Ti2AlN (space group P63/mmc), Au migration by the vacancy mechanism, on Al's site, paired with a vacancy of Al by DFT-r2SCAN => local magnetic moment on Au in the transition state 0 Bohr magnetons, saddle-point relaxation volume 3.5 Å³, minimum Au-Al distance at the transition state 2.76 angstrom, minimum Au-Ti distance at the transition state 2.88 angstrom
TaB$_{2}$ (space group P6/mmm), gold interstitial migration by DFT-r2SCAN => local magnetic moment on Au in the most stable configuration 0 Bohr magnetons, ground-state relaxation volume 28.8 Å³, minimum Au-B distance in the ground state 2.04 angstrom, minimum Au-Ta distance in the ground state 2.62 angstrom